Simulation summary

According to PBEsol+SOC, Pd4GeSi in P4/mmm has a density of electronic states g(E) within roughly 0.2 eV on either side of the Fermi level of 0.334 states/eV per atom.
At the DFT (r2SCAN) level, Cd2PbRb2Se4 in #12 shows a median energy of optical excitations of 4.772 eV.
According to DFT-PBEsol, AlGa2Co3 in #139 (I4/mmm ordered phase, 67% dissimilar pairs) has a formation enthalpy of -0.44 eV per atom.
At the MACE-MPA-0 (machine-learned potential) level, In4PAs2Sb in #115 shows an arithmetic mean of the Voigt and Reuss shear moduli of 20.47 GPa, a Hill Young's modulus EH of 54.25 GPa, an elastic stiffness coefficient c11 of 84.88 GPa, an elastic stiffness coefficient c12 of 26.69 GPa, an elastic stiffness coefficient c13 of 43.97 GPa and an elastic stiffness coefficient c33 of 65.91 GPa.